Computed values

I-42d SiO2(101) on R-3 ZnPdF6(0001) | r2SCAN+rVV10 | ideal work of separation (W_sep) 0.384 J/m² | minimum distance across the interface d_min 1.64 Å
Ibam SiS2(010) on Cmc21 SrBi2Ta2O9(100) | r2SCAN+rVV10 | ideal work of separation (W_sep) 0.304 J/m² | minimum distance across the interface d_min 3.10 Å | interfacial dipole energy -0.754 eV
cubic Laves phase YPt2(100) on monoclinic Ni3Sn4(100) | r2SCAN+rVV10 | minimum distance across the interface d_min 2.49 Å
tetragonal MoO2(100) contact on orthorhombic LiB3O5(100) | r2SCAN+rVV10 with HSE06 band edges (remark: this method failed a lab check: a barrier's change between two metals on one substrate) | electron injection barrier 3.39 eV | hole injection barrier 5.03 eV
R-3m Bi(0001) on Fm-3m CaF2(111) | r2SCAN+rVV10 (remark: this method failed a lab check: work of separation) | ideal work of separation (W_sep) 0.219 J/m²
monoclinic SrBi2O4(100) on L-Mg2NF(001) | r2SCAN+rVV10 | ideal work of separation (W_sep) 0.505 J/m² | minimum distance across the interface d_min 2.10 Å | interfacial dipole energy -0.667 eV
α-Al(100) on tetragonal RbAlF4(001) | r2SCAN+rVV10 | minimum distance across the interface d_min 3.80 Å | interfacial dipole energy 0.152 eV
interface of In0.3125Ga0.6875As0.875Sb0.125 with Al0.125Ga0.875As (substrate: GaAs(001)) | HSE06 + spin-orbit coupling | conduction band offset (Al0.125Ga0.875As relative to In0.3125Ga0.6875As0.875Sb0.125) 0.340 eV | valence band offset (In0.3125Ga0.6875As0.875Sb0.125 relative to Al0.125Ga0.875As) 0.415 eV | calculated band gap of In0.3125Ga0.6875As0.875Sb0.125 0.684 eV | calculated band gap of Al0.125Ga0.875As 1.44 eV
hexagonal V2AlC(0001) on hexagonal WC(11-20) | r2SCAN+rVV10 | ideal work of separation (W_sep) 6.23 J/m² | minimum distance across the interface d_min 2.26 Å | junction contact potential 0.125 eV
monoclinic HfS3(001) on cubic MgS(100), fit 2 | r2SCAN+rVV10 | ideal work of separation (W_sep) 0.381 J/m² | minimum distance across the interface d_min 3.08 Å | interfacial dipole energy -0.568 eV
cubic RuAl(110) contact on rhombohedral KTbS2(10-14) | r2SCAN+rVV10 with HSE06 band edges (remark: this method failed a lab check: a barrier's change between two metals on one substrate; 4f levels left out) | electron injection barrier 1.03 eV | hole injection barrier 2.11 eV
ZnSe(110)–V interface | r²SCAN | areal energy density of the interface 0.591 J/m²
BaO(001) (rock salt structure)–Pb(001) interface | r2SCAN+rVV10 | interfacial spacing d 3.09 Å
Ge(110)–NiGe interface | r²SCAN | areal energy density of the interface 1.05 J/m²
Si0.09375Ge0.90625/Zn0.375Cd0.25Mg0.375S on Ge(110) | HSE06 + spin-orbit coupling (remark: this method failed a lab check: barrier for electrons) | conduction band offset (Zn0.375Cd0.25Mg0.375S relative to Si0.09375Ge0.90625) -0.0478 eV
P42/mnm RuO2(100) on Fd-3m NdPt2(110) | r2SCAN+rVV10 | ideal work of separation (W_sep) 3.26 J/m² | minimum distance across the interface d_min 2.16 Å | junction contact potential 2.72 eV
pyrite-type PtAs2(110) on α-Ge3N4(10-10) | r2SCAN+rVV10 | ideal work of separation (W_sep) 2.07 J/m² | minimum distance across the interface d_min 1.80 Å | interfacial dipole energy -0.132 eV
cubic ScPtSb(110)/B2 TlCl(110) heterointerface | r2SCAN+rVV10 with HSE06 band edges | valence band offset (ScPtSb relative to TlCl) 2.48 eV | conduction band offset (ScPtSb relative to TlCl) 0.990 eV
hexagonal InGaO3(0001)/cuprite Cu2O(111) heterointerface | r2SCAN+rVV10 with HSE06 band edges | valence band offset (InGaO3 relative to Cu2O) -2.36 eV | conduction band offset (InGaO3 relative to Cu2O) -1.02 eV
cubic PbSe(100)/cubic BaS(100) heterointerface | r2SCAN+rVV10 with HSE06 band edges | valence band offset (PbSe relative to BaS) 1.57 eV | conduction band offset (PbSe relative to BaS) -1.18 eV
tetragonal Sn(110) on cubic HfRu(111), fit 4 | r2SCAN+rVV10 | ideal work of separation (W_sep) 4.08 J/m² | minimum distance across the interface d_min 2.74 Å | junction contact potential 0.243 eV
tetragonal Co2B(101) on tetragonal PaAs2(001) | r2SCAN+rVV10 | ideal work of separation (W_sep) 2.83 J/m² | minimum distance across the interface d_min 2.34 Å | junction contact potential -0.0756 eV
PtSTe on MoSeS | r2SCAN+rVV10 | binding energy Eb 16.4 meV/Å^2 | vdW gap width 3.56 Å | interface dipole potential step -0.201 eV
antiperovskite Ti3AlC(100) contact on B1 MgO(100) | r2SCAN+rVV10 with HSE06 band edges (remark: this method failed a lab check: a barrier's change between two metals on one substrate) | electron injection barrier 2.19 eV | hole injection barrier 4.51 eV